{"compound": "hydroxylated m-ZrO2(-111) at a bridging OH coverage of 4.5 nm⁻²", "system": "adsorbed product of the step O-H* + Ta(NtBu)(NEt2)3 → O-Ta(NtBu)(NEt2)2* + HNEt2, at a coverage of 0.75/nm²", "method": "r2SCAN on r2SCAN+rVV10 geometries", "remark": "the product may have lower forms", "adsorption-induced vacuum level shift ΔE_vac (relative to the surface without adsorbate) [eV]": -0.41}
{"compound": "AlN", "system": "Hf_Al-Y_Al complex, charge +1, atom: N with 2 Al at 1.88 Å, 1 Hf at 2.02 Å and 1 Y at 2.19 Å, 2.0 Å from the defect", "method": "HSE06 ΔSCF on r2SCAN geometries", "remark": "such values missed their lab check", "E_B(N 1s) − E_B(N 1s, perfect crystal) [eV]": 0.34}
{"compound": "short-circuited W(110)/wurtzite AlN(0001)/W(110) capacitor", "system": "8 cation planes thick, bcc W strained to fit the film, abrupt single-domain model, polarized from bottom to top, with one N vacancy in the layer of cation plane 2 from the bottom, one per 42 Å², neutral cell", "method": "RPBE on r2SCAN+rVV10 geometries", "remark": "not checked against measurements", "vacancy formation energy E_f (N2 reference at 0 K, no correction) [eV]": 4.05}
{"compound": "3C-SiC", "space_group": "F-43m", "system": "Ir_Si defect, spin magnetic moments of 0 and 1 μB in charge states +1 and 0, respectively", "method": "DFT-HSE06", "charge-state transition level (0/+) referenced to the VBM [eV]": 1.85, "charge-state transition level (0/+) under the CBM [eV]": 0.38}
{"compound": "aqueous SiF3-N(CH3)2 + HF2⁻ reaction (Si–N cleavage, SiCN cluster model)", "system": "with 3 extra explicit water molecules and 1 M etchant, via an associative route", "method": "PBE0-D3(BJ)/SMD//B3LYP-D4", "remark": "this method missed its lab check; the change with temperature is unreliable; ωB97M-V's Si-N barriers are far below those from measured etch rates", "log10 of the reaction rate per bond in 1/s from the Eyring equation at 80 °C with 1 M etchant": 4.7}
{"compound": "HfO2(-111) (monoclinic, hydroxylated, 2.3 terminal OH + 2.3 bridging OH + 2.3 H2O per nm²)", "system": "Mo atom (bonded to 6 F, and to 2 O of the surface) of intact adsorbed MoF6, at a coverage of 0.76/nm²", "method": "PBEsol ΔSCF on r2SCAN+rVV10 geometries", "remark": "not checked against measurements; a bond of the surface opens; less sure, as electrons probably drifted into a level that the hole pulls down; less sure for a transition metal in a compound", "Mo 3d5/2 chemical shift referenced to the molybdenum atom bonded to 6 F in the free MoF6 molecule [eV]": -4.16}
{"compound": "F diffusion along the Σ3 (111)[1-10] symmetric tilt grain boundary in fcc Rh", "method": "DFT-PBEsol", "remark": "the same calculation in r2SCAN missed its lab check", "segregation energy referenced to the solute's lowest-energy site in bulk Rh (negative values favor segregation) [eV]": -0.17}
{"compound": "anatase TiO2", "space_group": "I41/amd", "system": "Pd on Ti's site", "method": "DD-RSH-CAM", "remark": "a further charge may be stable", "lowest charge state that is stable [e]": -3}
{"compound": "SiO2(101) surface (α-cristobalite) bearing 4.9 OH/nm² as single silanols", "system": "reaction O-SiMe3* + Zr(NMe2)4 → O-Zr(NMe2)3* + SiMe3(NMe2) (inhibitor's displacement; following O-H* + SiMe3(NMe2) → O-SiMe3* + HNMe2; the grafted Si is bonded to one O of the surface), periodic surface cell, 1.63 nm²", "method": "HSE06-D3(BJ)//r2SCAN+rVV10", "remark": "not checked against measurements; a barrierless path may exist; the saddle may be that of another motion", "activation energy from the adsorbed state [eV]": 2.02, "apparent activation energy (TS relative to the separated reactants) [eV]": 0.93}
{"compound": "amorphous InGaZnO4 with 6.9 OH/nm²", "system": "band of the bend of OH bonded to Ga and In (the 2nd highest in wavenumber of 4 such; one mode per cell) at the reacting site before the step O-H* + WF6 → O-WF5* + HF, supercell cross-section 1.2 nm²", "method": "rev-vdW-DF2", "remark": "such values missed their lab check in r2SCAN+rVV10; one small patch, and a learned potential made the glass", "ν̃_harm [cm-1]": 918}
{"compound": "bixbyite In2O3", "system": "Si_O defect, net charge +4, off-centre Si in the optimised geometry, akin to an interstitial with an adjacent vacancy, scattering by mobile carriers omitted", "method": "HSE06 (partly with r2SCAN force constants) + T-matrix and Boltzmann transport", "remark": "the same calculation in r2SCAN missed its lab check on dopants that give free carriers; the defect's scattering is probably a little low; rough, as it's largely extrapolated to long waves", "k_L (300 K, defect conc. 1e21 cm⁻³) [W/(m K)]": 2.98}
{"compound": "amorphous In-Ga-Zn oxide (In:Ga:Zn = 1:2:1)", "system": "Zn atom (bonded to 4 O; to 3 O without the defect; 2.72 Å from the defect) at an O vacancy holding two H (charge +2; as one H on metal and a hydroxyl; the missing O was bonded to 2 Ga and 1 Zn; nearest metals Ga at 1.7 Å, Zn at 2.1 Å, Ga at 2.9 Å, Ga at 3.1 Å and Zn at 3.3 Å)", "method": "DFT-r2SCAN", "remark": "not checked against measurements; a learned potential made the glass; includes a lasting rearrangement of the glass; without the cell's charged background, about 0.2 eV higher per unit of positive charge; with the core hole its sign may differ", "initial-state ΔBE(Zn 1s) vs. the Zn mean in the defect-free film [eV]": -0.27, "initial-state ΔBE(Zn 1s) vs. the same atom without the defect [eV]": -0.45}
{"compound": "W2C", "space_group": "P-31m", "system": "Ir_W defect, Δμ_i ≤ 0 and vacancy E_f ≥ 0 as the only bounds on the rich limits, no limits from other compounds", "method": "RPBE on r2SCAN geometries", "remark": "not checked against measurements", "defect formation energy of dissolved Ir, W-rich chemical potentials, bulk Ir reference [eV]": 1.09, "defect formation energy of dissolved Ir, C-rich chemical potentials, bulk Ir reference [eV]": 1.04}
{"compound": "fcc Cu Σ11 (332)[1-10] symmetric tilt grain boundary containing Bi solute", "system": "solute concentration at the boundary of 1 atom/1.20 nm²", "method": "DFT-PBEsol", "remark": "the same calculation in r2SCAN missed its lab check", "lowest segregation energy, referenced to a substitutional site in bulk Cu (negative values favour segregation) [eV]": -1.14}
{"compound": "Mo", "space_group": "Im-3m", "system": "pair of substitutional ruthenium (replacing molybdenum) and interstitial oxygen atoms, separated by 4.84 Å, 1 host atom adjacent to both, 6 Mo around O, 108-site supercell", "method": "RPBE on rescaled r2SCAN geometries", "remark": "not checked against measurements; the interaction reaches far, so further shells and periodic images may matter", "binding energy of the complex (positive if association is favoured) [eV]": 0.215}
{"compound": "the reaction SiHCl3* → SiCl3* + H* on Si-terminated C54-TiSi2(111) precovered with 8.8 CH3 per nm²", "system": "1.36 nm² cell", "method": "RPBE//rev-vdW-DF2", "remark": "the surface itself rearranges; the barrier may be too high, as the path starts above the reactants' lowest state; the layer rearranges into a higher form than its reference, and a lower one may exist; may include a further rebuilding of the surface; a lower path, on which other bonds change too, may exist; the barrier may be too low, as DFT didn't follow the whole path; the reactant is unbound in this method, so this means little", "E_a from the adsorbed reactant [eV]": 1.94}